{"formula": "reaction of HF with Zr(OH)₂F–OZr(OH)₃ (model compound for ZrO₂) that cleaves the Zr–O linkage in aqueous solution", "case": "1 M etchant, 3 more waters treated explicitly, bond from the metal to the incoming group forms first", "xc": "ωB97M-V/SMD//B3LYP-D4", "remark": "this method missed its lab check; the metal has fewer neighbors than in many solids, so may react far more easily than its film; the metal may hold too few waters; ωB97M-V's barriers on metals are below measured ones; forms with a further bridge, which can be much lower, were left out", "free energy of activation ΔG_act (25 °C, max. rise from reactants or any prior minimum) [kJ/mol]": 59.6, "log10 of the per-bond transition state theory rate in s⁻¹ at 25 °C in 1 M etchant": 2.4}
{"formula": "aqueous-phase oxidation of SiH-Si at its Si-Si bond (corner site, H-passivated Si10 cluster, (111) model) by H₂O₂ with NH₃", "case": "extra explicit H2O: 3, etchant: 1 M and preassociated, oxidation: multistep", "xc": "r2SCAN-D4/SMD//B3LYP-D4", "remark": "this method missed its lab check", "free energy of activation ΔG_act (25 °C, max. rise from reactants or any prior minimum) [kJ/mol]": 57.2, "base-10 logarithm of the per-bond Eyring rate in s⁻¹ at 25 °C and a pre-associated etchant concentration of 1 mol L⁻¹": 2.8}
{"formula": "Si–O bond scission in Si(OSiH₃)₂(CH₃)–OSiH₃ (low-k SiCOH cluster model) by HF together with H₃O⁺ in water", "case": "associative (A) path, second alternative to the lowest found, 3 added explicit waters, 1 M preassembled etchant", "xc": "r2SCAN-D4/SMD//B3LYP-D4", "remark": "this method missed its lab check", "free energy of activation ΔG_act (25 °C, max. rise from reactants or any prior minimum) [kJ/mol]": 85.8}
{"formula": "aqueous cleavage of the Si-Si bond of Si(OH)-Si at a corner of a ten-atom cage cut from silicon and capped with H, as on a (111) face (a cluster model of silicon) by water (helped by NH3)", "case": "1 M etchant, +3 explicit H2O, direct reaction, no adduct formed", "xc": "r2SCAN-D4/SMD//B3LYP-D4", "remark": "this method missed its lab check", "free energy of activation ΔG_act (25 °C, max. rise from reactants or any prior minimum) [kJ/mol]": 50.3, "log10 of the per-bond transition state theory rate in s⁻¹ at 25 °C in 1 M etchant": 4.0}